First-principles data

Ra2LuSbO6 [Fm-3m], neutral Lu self-interstitial (Lu_i), 30 atoms/cell by r2SCAN (remark: doubtful: the moment doesn't fit the electron count, so bands are partly filled on this k-mesh) => net spin moment of the cell 1.5 μB, largest spin moment on one atom 0.116 μB
ZnTa2O6(100) surface [P42/mnm], 4.7 Å thick film by PBEsol => electron affinity 4.12 eV